Calculated properties

MgB2C2 (space group I4/mcm) by PBEsol (remark: without LO-TO splitting) -> ω_max(Γ) 1389 cm^-1
MoP2 (space group C2/m) by HSE06 (remark: without LO-TO splitting) -> ω_max(Γ) 511 cm^-1
Ag2HgZrTe4 (space group I-42m) by r²SCAN (remark: without LO-TO splitting) -> ω_max(Γ) 215 cm^-1
NiCa4 (space group Pm-3m) by PET-OMat-S (machine-learned potential) (remark: without LO-TO splitting) -> ω_max(Γ) 213 cm^-1
Mg3Rh2Ba (space group P6/mmm) by PBEsol (remark: without LO-TO splitting) -> ω_max(Γ) 340 cm^-1
PdCo2Mn (space group P4mm) by PET-OMat-S (machine-learned potential) (remark: without LO-TO splitting) -> ω_max(Γ) 252 cm^-1
SnZn2SiAs4 (space group I-42m), (001)-plane biaxial strain: +1.6%, cell clamped out of plane by HSE06 (remark: without LO-TO splitting) -> ω_max(Γ) 398 cm^-1
InGeTe2 (space group R-3m), +1.5% equibiaxial strain in (0001) by PBEsol (remark: without LO-TO splitting) -> ω_max(Γ) 143 cm^-1